First-principles data

crystal  space group  system  theory  substitutional energy [eV]
trigonal Y₃AuAl₃Ge₂  P31m  Sr_Y defect, 1 in 9  r²SCAN+D3(BJ)-ATM  0.90